Simulation summary

| formula | system | theory | remark | result |
|---|---|---|---|---|
| N penetration TS at NiAl(100) (Al-terminated) | 1.5 N atoms per nm², between the lowest-energy site up to 2.15 Å below the surface and the lowest-energy site 2.15–4.3 Å below it | rev-vdW-DF2 | run without spin, though it may be magnetic | z(N) − z(top atoms of clean surface) -3.44 Å; d_min(N–Al) 1.82 Å; d_min(N–Ni) 1.88 Å; Bader charge of the nitrogen atom -1.78 e |
| N incorporated interstitially just under the mixed Si–Ti termination of Ti5Si3(0001) | 2.1 N/nm², most stable site at depth ≤ 2.15 Å | rev-vdW-DF2 | - | z(N) − z(top atoms of clean surface) -1.35 Å; d_min(N–Ti) 2.07 Å; Bader charge of the nitrogen atom -1.73 e |
| N incorporated interstitially just under the mixed Al–Ru termination of RuAl(110) | N adlayer at 5.3 at./nm² (4 at./cell), most weakly held atom buried at its energetically preferred site no more than 2.15 Å down, rest of the layer still on the surface | rev-vdW-DF2 | - | z(N) − z(top atoms of clean surface) -0.93 Å; d_min(N–Al) 1.88 Å; d_min(N–Ru) 2.06 Å; d(N–N) to the nearest other atom of the adlayer 3.65 Å; Bader charge of the nitrogen atom -1.68 e |
| the transition state for diffusion of N into the Pt(111) surface | the most weakly bound atom of an adsorbed layer of 10.6 N atoms/nm² (5 per cell), with the others left on the surface, between its most stable site on the surface and that up to 2.15 Å deep | rev-vdW-DF2 | - | z(N) − z(top atoms of clean surface) 0.06 Å; d_min(N–Pt) 1.91 Å; d(N–N) to the nearest other atom of the adlayer 2.64 Å; Bader charge of the nitrogen atom -0.63 e |